First-principles data

Formula & Symmetry & System & Functional & Remark & Lowest resonance frequency of phonon scattering from scattering phase shifts, sharp and broad resonances alike [THz] \\
\hline
3C-SiC & F-43m & Mo on Si's site, charge +2 & r2SCAN + T-matrix & not checked against measurements; the defect's scattering is probably a little low; a charged defect's resonance can depend on the cell's size & 5.7 \\